DFT results

orthorhombic YRhSn (Pnma)
functional: r²SCAN
imaginary part of the dielectric constant due to interband transitions at 3 eV: 12
imaginary part of the dielectric constant due to interband transitions at 5 eV: 8.3

tetragonal Nb5Au4Si4 (I4/m)
functional: r²SCAN
imaginary part of the dielectric constant due to interband transitions at 0.5 eV: 46
imaginary part of the dielectric constant due to interband transitions at 0.75 eV: 44
imaginary part of the dielectric constant due to interband transitions at 1 eV: 36
imaginary part of the dielectric constant due to interband transitions at 1.25 eV: 32
imaginary part of the dielectric constant due to interband transitions at 1.5 eV: 28
imaginary part of the dielectric constant due to interband transitions at 2 eV: 20

tetragonal LiCoGa5 (P4/mmm)
functional: r²SCAN
imaginary part of the dielectric constant due to interband transitions at 3 eV: 25
imaginary part of the dielectric constant due to interband transitions at 5 eV: 6.2

tetragonal Mg3Pd4Zn4 (I4/mmm)
functional: r²SCAN
imaginary part of the dielectric constant due to interband transitions at 3 eV: 6.3
imaginary part of the dielectric constant due to interband transitions at 5 eV: 4.8

tetragonal MgMoRu2 (P4/mmm)
functional: r²SCAN
imaginary part of the dielectric constant due to interband transitions at 3 eV: 28
imaginary part of the dielectric constant due to interband transitions at 5 eV: 11

Hf2TiPt (P4/mmm)
functional: r²SCAN
imaginary part of the dielectric constant due to interband transitions at 3 eV: 9.2
imaginary part of the dielectric constant due to interband transitions at 5 eV: 11

orthorhombic Pd8AgBi2 (Immm)
functional: r²SCAN
imaginary part of the dielectric constant due to interband transitions at 0.5 eV: 76
imaginary part of the dielectric constant due to interband transitions at 0.75 eV: 44
imaginary part of the dielectric constant due to interband transitions at 1 eV: 36
imaginary part of the dielectric constant due to interband transitions at 1.25 eV: 37
imaginary part of the dielectric constant due to interband transitions at 1.5 eV: 33
imaginary part of the dielectric constant due to interband transitions at 2 eV: 19

tetragonal Mo2Rh (I4/mmm)
functional: r²SCAN
imaginary part of the dielectric constant due to interband transitions at 0.5 eV: 47
imaginary part of the dielectric constant due to interband transitions at 0.75 eV: 48
imaginary part of the dielectric constant due to interband transitions at 1 eV: 51
imaginary part of the dielectric constant due to interband transitions at 1.25 eV: 71
imaginary part of the dielectric constant due to interband transitions at 1.5 eV: 50
imaginary part of the dielectric constant due to interband transitions at 2 eV: 39